DFT results

Ag1 Cu1 In2 Te4 (I-42m)
functional: PET-OMat-S+D3(BJ) (machine-learned potential)
bulk modulus K: 46 GPa

As1 P1 Si1 Zn1 (Cc)
functional: DFT (r2SCAN)
bulk modulus K: 86 GPa

SrZrNi2Sb2 (R3m)
functional: SevenNet-0 (machine-learned potential)
bulk modulus K: 64 GPa

As1 W1 (Pnma)
functional: hybrid DFT (HSE06)
bulk modulus K: 209 GPa

TiPtPb (F-43m), on the lattice of HfPtPb
functional: DFT-PBEsol
bulk modulus K: 98 GPa

In1 Pd4 Sb1 Sn2 (Pmm2)
functional: DFT-PBEsol
bulk modulus K: 120 GPa

F6 Tl1 U1 (R-3)
functional: hybrid DFT (HSE06)
remark: doubtful
bulk modulus K: 9 GPa

Ir1 Zr3 (Pm-3n), on the lattice of Nb3Ir
functional: DFT (r2SCAN)
bulk modulus K: 249 GPa